First-principles data

| Crystal | Symmetry | System | Method | Result |
|---|---|---|---|---|
| orthorhombic FePtPdNi | Pmmm | uniaxial strain ∥ [001]: -2% | PBEsol | magnetic moment per atom 1.18 μB/atom |
| trigonal HgCd3S4 | P3m1 | same cell size and shape as HgZn3S4 | LDA | theoretical Eg 0.60 eV |